r2SCAN run on reduced-density amorphous InGaZnO₄ (ρ = 5.53 g cm⁻³), O atom (bonded to 2 In, 1 Ga and 1 Zn; 2.60 Å from the defect) at interstitial H (charge -1; as a hydroxyl; nearest metals Zn at 2.4 Å, Ga at 2.4 Å, Ga at 2.5 Å, Ga at 2.6 Å and In at 2.7 Å) (remark: such values missed their lab check; a learned potential made the glass; metals trap two of the electrons, and in HSE06 such forms are almost never as stable as charge +1; includes a lasting rearrangement of the glass) finished: oxygen-17 quadrupolar coupling C_Q = 4.03 MHz, EFG asymmetry parameter η = 0.60